{"formula": "an O vacancy with added 2 H near the interface of amorphous HfO2 on amorphous SiO2", "case": "0.3 Å into the amorphous HfO2 from interface 1", "xc": "DFT (r2SCAN)", "remark": "one site in one model; a lower structure may be missing; not checked against measurements", "dissociation energy into 2 separate interstitial H atoms 4.0 Å into amorphous SiO2 (positive if bound), Fermi level at midgap in amorphous HfO2 [eV]": 2.02}